Simulation summary

At the r2SCAN+rVV10 level, a single N₂ molecule on freestanding graphene with a pore formed by removing two fused rings (ten carbons) and capping each of the 8 edge atoms with one H (translocation transition state) (remark: within the noise) shows a harmonic wavenumber of the guest with the sheet held still (4th highest mode) of 93 cm-1, a harmonic wavenumber of the guest with the sheet held still (5th highest mode, negative if imaginary) of -20 cm-1 and an imaginary wavenumber along the path with the sheet held still of 56 cm-1.

According to r2SCAN+rVV10, one Cl2 molecule on free-standing monolayer h-BN with a ten-atom hole (two fused rings) whose 8 rim atoms each carry one H (permeation TS, relaxed defect asymmetric about the sheet plane, one side designated upper) (remark: the molecule can also react with the sheet) has a harmonic wavenumber of the guest with the sheet held still (highest mode) of 559 cm-1 and a harmonic wavenumber of the guest with the sheet held still (2nd highest mode) of 156 cm-1.